DFT results

We ran rev-vdW-DF2 on an ordered monolayer of the amine C6H7N (R-NH2 → RNH2*, R = phenyl) on unmodified aluminum (111) (areal density 4.84 nm⁻², 2-molecule supercell) (remark: this kind of calculation missed its lab check; such changes were mostly too negative; a thicker slab binds a little more weakly; not every molecule is bonded to the surface) and found that its change in work function on coating is -1.52 eV.